Calculated properties

r²SCAN+rVV10 gives the layered Ruddlesden-Popper perovskite Sr4Ti3O10 ((001) film at +0.5% biaxial strain, space group I4/mmm) (remark: not checked against measurements) a CN_eff(Ti) of 6, a maximum displacement d_max of Ti from its ideal site of 0.05 angstrom and a maximum displacement d_max of O from its ideal site of 0.06 angstrom.

r²SCAN+rVV10 gives Ruddlesden-Popper Sr5Ti4O13 ((001) film at -3% biaxial strain, space group Ccce) (remark: not checked against measurements) a CN_eff(Ti) of 5.9, a maximum displacement d_max of Ti from its ideal site of 0.04 angstrom and a maximum displacement d_max of O from its ideal site of 0.29 angstrom.

r²SCAN+rVV10 gives a superlattice built from repeated rutile TiO2/SnO2 (100) bilayers (1 and 1 cation planes in turn, stress-free, space group Cmm2) (remark: not checked against measurements) a CN_eff(Ti) of 5.7, a maximum displacement d_max of Ti from its ideal site of 0.11 angstrom and a maximum displacement d_max of O from its ideal site of 0.06 angstrom.

r²SCAN+rVV10 predicts that a perovskite (CaTiO3)_8 cell with Sc occupying 1 and Ta occupying 1 of the Ti positions (lowest arrangement found, stress-free, space group P1) (remark: not checked against measurements) has a CN_eff(Ti) of 5.8, a maximum displacement d_max of Ti from its ideal site of 0.09 angstrom, a mean distance between tantalum and its coordinating neighbours of 1.974 angstrom, a minimum first-shell bond length R_min of Ta of 1.942 angstrom, a CN_eff(Ta) of 6 and a maximum displacement d_max of Ta from its ideal site of 0.01 angstrom.

r²SCAN+rVV10 predicts that an anatase cell of 8 TiO2 units with 1 Be and 2 Ta occupying Ti positions (lowest arrangement found, stress-free, space group P1) (remark: not checked against measurements) has a CN_eff(Ti) of 5.9, a maximum displacement d_max of Ti from its ideal site of 0.10 angstrom, a mean distance between beryllium and its coordinating neighbours of 1.580 angstrom, a minimum first-shell bond length R_min of Be of 1.564 angstrom, a CN_eff(Be) of 3 and a maximum displacement d_max of Be from its ideal site of 0.83 angstrom.

r²SCAN+rVV10 predicts that a perovskite (SrTiO3)_4 cell with Sc occupying 1 and Ta occupying 1 of the Ti positions (lowest arrangement found, stress-free, space group P1) (remark: not checked against measurements; its symmetry isn't settled) has a CN_eff(Ti) of 5.8, a maximum displacement d_max of Ti from its ideal site of 0.09 angstrom, a mean distance between scandium and its coordinating neighbours of 2.076 angstrom, a minimum first-shell bond length R_min of Sc of 2.070 angstrom, a CN_eff(Sc) of 6 and a maximum displacement d_max of Sc from its ideal site of 0.02 angstrom.

r²SCAN+rVV10 gives Ti-substituted Pbca Hf0.5Zr0.5O2 (antipolar orthorhombic), Ti/(all cations) = 37.5% (stress-free, one quasi-random Ti12Hf10Zr10O64 cell) a CN_eff(Ti) of 6.5, an average bond length lav of Ti of 2.029 angstrom, a CN_eff(Hf) of 6.8, an average bond length lav of Hf of 2.120 angstrom, a CN_eff(Zr) of 6.8 and an average bond length lav of Zr of 2.132 angstrom.

r²SCAN+rVV10 gives Ti:Hf0.5Zr0.5O2 in the non-polar Pbcn phase, 18.8% Ti on cation sites (stress-free, one quasi-random Hf13Zr13Ti6O64 cell) a CN_eff(Ti) of 5.5, an average bond length lav of Ti of 1.962 angstrom, a CN_eff(Hf) of 5.8, an average bond length lav of Hf of 2.074 angstrom, a CN_eff(Zr) of 5.8 and an average bond length lav of Zr of 2.091 angstrom.